According to transition-state theory on optB88-vdW//r2SCAN+rVV10 (no better than guessing on published processes), the initial uptake of (benzene)(1,3-cyclohexadiene)ruthenium after the inhibitor bis(dimethylamino)dimethylsilane (100 Pa; a layer with a one-molecule gap in each cell wherever it stays) on clean (0001) surface of ruthenium in comparison with amorphous SiO$_{2}$ bearing 4.1 OH per square nanometer (precursor gas at 10 Pa) (remark: r2SCAN+rVV10 missed its lab check on sticking probabilities; first steps on ideal surfaces, not a film's selectivity; one patch of a glass that a learned potential made; the limits are for a further step that takes 1 s or no time; the slab has a lower form; this approach missed its lab check on selectivity; uptake on Ru(0001) may be too high; uptake on SiO2 is rough) has a lower limit of log10 of the uptake rate on Ru(0001) over that on SiO2 (350 °C) of 12.6 and a upper limit of log10 of the uptake rate on Ru(0001) over that on SiO2 (350 °C) of 15.4.